Computed values

SiHMe3 adsorbed on hydroxylated monoclinic HfO2(001), with 7.6 bridging OH per nm², non-dissociative adsorption, θ = 0.95 nm⁻²
functional: r2SCAN+rVV10
shortest bond from adsorbate H to surface Hf: 2.26 Å
largest change in Si-H bond length on adsorption: 0.018 Å
largest change in Si-C bond length on adsorption: -0.011 Å